rev-vdW-DF2 predicts that the elementary step Mo(acac)2* + O* → Mo(acac)* + CH₃C(O)₂CHC(CH₃)O* (acac = acetylacetonate) on Mo(111) (acac: acetylacetonate) has a Mo–C distance in the transition state, breaking bond of 3.27 Å, a forming C-O bond distance at the TS of 1.98 Å, a modulus of the imaginary harmonic frequency of the transition structure on a rigid slab of 145 cm-1, a net adsorbate charge at the transition state from Bader analysis of -3.03 e and a ZPVE correction to the forward barrier height of 0.02 eV.